Calculated properties

formula	system	method	remark	result
gaseous N2O⁺	doublet, cation of: nitrous oxide	ωB97X-D3(BJ)	-	harmonic wavenumber (mode 1 of 4 in ascending order) 449 cm-1; harmonic wavenumber (mode 2 of 4 in ascending order) 540 cm-1; harmonic wavenumber (mode 3 of 4 in ascending order) 1178 cm-1; harmonic wavenumber (mode 4 of 4 in ascending order) 1903 cm-1
amorphous-phase InGaZnO4	In atom (with a share of the trapped electrons; neighbours O at 2.24, 2.32, 2.33 and 2.45 Å; nearest metal Ga at 3.06 Å; 3.96 Å from the defect) at an O vacancy holding one H (charge -1; as H on metal; the missing O was bonded to 2 In and 1 Ga; nearest metals Ga at 2.1 Å, Ga at 2.3 Å, In at 2.6 Å, In at 2.8 Å and In at 3.5 Å)	r2SCAN ΔSCF	not checked against measurements; a learned potential made the glass; it may ionize in a larger cell; metals trap two of the electrons, and in HSE06 such forms are almost never as stable as charge +1; without the cell's charged background, about 0.2 eV higher per unit of positive charge	core-level In 3d binding-energy shift (relative to its element's mean in the defect-free film) -1.02 eV